Computed values

Task: estimate the LAK on r2SCAN geometries result for an O atom (bonded to 2 In and 1 Zn; 3.02 Å from the defect) at interstitial H (charge +1; as a hydroxyl; nearest metals Ga at 2.5 Å, Ga at 2.6 Å, In at 2.6 Å, In at 2.7 Å and In at 2.7 Å) in amorphous InGaZnO4 (cooled at 3 K/ps) (remark: such values missed their lab check; a learned potential made the glass).
Answer: oxygen-17 quadrupolar coupling C_Q 3.96 MHz